Simulation summary

r2SCAN gives the potassium chromium hydride KCr2H6 (#141) a mass per unit volume of 2.62 g/cm3, a crystal binding energy relative to isolated atoms of 2.57 eV/atom and a total DOS at the Fermi energy of 0.17 per eV per atom.
r²SCAN+rVV10 gives the copper aluminum chloride CuAlCl4 (#82) a mass per unit volume of 2.76 g/cm3, a formation energy ΔE_cp relative to the most competing phases of 7 meV/atom and a crystal binding energy relative to isolated atoms of 3.63 eV/atom.
r2SCAN gives the cobalt beryllium phosphide Co3Be4P (#166) a mass per unit volume of 5.80 g/cm3, a formation energy ΔE_cp relative to the most competing phases of 87 meV/atom, a crystal binding energy relative to isolated atoms of 4.34 eV/atom and a total DOS at the Fermi energy of 0.33 per eV per atom.
r²SCAN+U predicts that the chromium vanadium molybdenum oxide Cr2VMoO8 (#1) has a mass per unit volume of 4.43 g/cm3 and a formation energy ΔE_cp relative to the most competing phases of 59 meV/atom.
r2SCAN gives the lithium scandium zinc phosphide LiScZnP2 (#156) a mass per unit volume of 3.55 g/cm3, a formation energy ΔE_cp relative to the most competing phases of 54 meV/atom and a crystal binding energy relative to isolated atoms of 3.79 eV/atom.
r2SCAN predicts that Al2MgGeO6 (#146) has a mass per unit volume of 4.55 g/cm3, a formation energy ΔE_cp relative to the most competing phases of 33 meV/atom and a crystal binding energy relative to isolated atoms of 5.78 eV/atom.
PBE predicts that the thulium aluminum silicide Tm2AlSi2 (#71) has a mass per unit volume of 7.12 g/cm3, a formation energy ΔE_cp relative to the most competing phases of -15 meV/atom and a total DOS at the Fermi energy of 0.50 per eV per atom.
r2SCAN gives Hf2Sn3O10 (C2/m) a mass per unit volume of 7.92 g/cm3, a formation energy ΔE_cp relative to the most competing phases of 75 meV/atom and a crystal binding energy relative to isolated atoms of 5.96 eV/atom.
r²SCAN+rVV10 gives CsCrCl3 (C2221) a mass per unit volume of 3.69 g/cm3 and a crystal binding energy relative to isolated atoms of 3.58 eV/atom.
rev-vdW-DF2 gives As2TeSe2 (#5) a mass per unit volume of 5.32 g/cm3 and a formation energy ΔE_cp relative to the most competing phases of 39 meV/atom.
r2SCAN gives the radium rhodium oxide RaRhO3 (#194) a mass per unit volume of 8.32 g/cm3, a crystal binding energy relative to isolated atoms of 4.90 eV/atom and a total DOS at the Fermi energy of 0.44 per eV per atom.
r²SCAN+rVV10 predicts that the potassium palladium oxide K2Pd3O4 (#70) has a mass per unit volume of 5.20 g/cm3, a formation energy ΔE_cp relative to the most competing phases of 92 meV/atom and a crystal binding energy relative to isolated atoms of 3.85 eV/atom.
r²SCAN+U predicts that the vanadium oxide V2O5 (#129) has a mass per unit volume of 3.36 g/cm3. Experimentally, V2O5 (α, Pmmn) has a density of 3.4 g/cm³.
PBE predicts that the Ti-Ir-Sn compound TiIrSn (#216) has a mass per unit volume of 9.97 g/cm3, a crystal binding energy relative to isolated atoms of 5.82 eV/atom and a total DOS at the Fermi energy of 1.83 per eV per atom.
r²SCAN+U gives the barium chromium tantalum oxide Ba2CrTaO6 (#194) a mass per unit volume of 7.43 g/cm3 and a formation energy ΔE_cp relative to the most competing phases of -68 meV/atom.
r2SCAN gives Ra2BaAg3P3 (P-62m) a mass per unit volume of 6.80 g/cm3, a formation energy ΔE_cp relative to the most competing phases of 17 meV/atom and a crystal binding energy relative to isolated atoms of 3.43 eV/atom.